Calculations on zincblende GaAs (F-43m, no. 216) with HSE06@PBE yield a calculated smallest direct gap of 1.236 eV. Measurements on it find a band gap of 1.43 eV (zincblende).

With SevenNet-0 (machine-learned potential), we obtain for Cu2InGaO4 (Imm2) a volume per atom of 12.8 Å^3/atom.